Simulation summary

According to r²SCAN, AuNaSO4 [#15] has a ΔHf of -1.31 eV atom⁻¹.

According to r²SCAN+U, Sr3Co2O6 [Imm2] has a ΔHf of -2.27 eV atom⁻¹.